First-principles data

- intermetallic NbRuCu4 (F-43m): DFT-PBEsol formation enthalpy -0.02 eV per atom
- FeAsTe (P2_1/c): DFT (r2SCAN) formation enthalpy -0.12 eV per atom
- ZrGe2O6 (P-31m): OFR2 formation enthalpy -2.31 eV per atom
- Ti3TaSi2 (Cmmm): MS1 (remark: doubtful: it includes the strain energy of another functional's geometry) formation enthalpy -0.45 eV per atom
- ZnSiF6 (Fm-3m): hybrid DFT (HSE06) formation enthalpy -3.00 eV per atom
- Sc3MgO (scandium magnesium oxide) (Pm-3m): vdW-DF-C09 formation enthalpy -1.39 eV per atom
- Sn4SSe2Te (R3m): r2SCAN+SOC (remark: doubtful: it includes the strain energy of another functional's geometry) formation enthalpy -0.35 eV per atom
- Be2Si2Bi3Sb (C2): hybrid DFT (HSE06) (remark: doubtful: it includes the strain energy of another functional's geometry) formation enthalpy 0.21 eV per atom
- Y3Lu3Al2O2 (yttrium lutetium aluminum oxide) (Fmmm): DFT (LDA) (remark: doubtful: it includes the strain energy of another functional's geometry) formation enthalpy -1.54 eV per atom
- epsilon-Fe2N-type V2C: r2SCAN+SOC formation enthalpy -0.60 eV per atom [measured: V2C (phase not stated): formation enthalpy -147.5 kJ/mol, or -0.5096 eV/atom (298 K)]
- Hf2ZrCuN (hafnium zirconium copper nitride) (P4/mmm): hybrid DFT (HSE06) formation enthalpy -0.72 eV per atom
- ordered MgSe0.5Te0.5 (P4/mmm): LDA+SOC (remark: doubtful: it includes the strain energy of another functional's geometry) formation enthalpy -1.00 eV per atom
- Ti8Fe2ZnCd (I4/mmm): MS-PBEl formation enthalpy -0.20 eV per atom
- CsLiSe (cesium lithium selenide) (P4/nmm): DFT (r2SCAN) formation enthalpy -1.39 eV per atom
- NaK2OI (P4/mmm): DFT (LDA) (remark: doubtful: it includes the strain energy of another functional's geometry) formation enthalpy -1.48 eV per atom
- Ge3Pb11 (R3m): TM (remark: doubtful: it includes the strain energy of another functional's geometry) formation enthalpy 0.44 eV per atom
- intermetallic CuSn4 (Ccce): r2SCAN+D3(BJ)+SOC formation enthalpy 0.11 eV per atom
- GeSiO4 (P2221): DFT-PBEsol formation enthalpy -2.24 eV per atom
- FrLuTe2 (francium lutetium telluride) (P6_3/mmc): DFT (r2SCAN) formation enthalpy -1.54 eV per atom
- GaSrPO (P3m1): PBEsol+D3 formation enthalpy -1.66 eV per atom
- AlAsO4 (I41/amd): hybrid DFT (HSE06) (remark: doubtful: it includes the strain energy of another functional's geometry) formation enthalpy -1.82 eV per atom [measured: AlAsO4 (P3121): formation enthalpy -1431.1 kJ/mol (298.15 K)]
- TaRhAu2 (P4/mmm): WC (remark: doubtful: it includes the strain energy of another functional's geometry) formation enthalpy 0.01 eV per atom
- HgS (mercury sulfide) (P4_2/mnm): DFT-PBEsol formation enthalpy -0.17 eV per atom [measured: HgS (phase not stated): formation enthalpy -58.16 kJ/mol (298 K)]
- Sn3ZnO4 (tin zinc oxide) (Pm): DFT-PBEsol formation enthalpy -1.22 eV per atom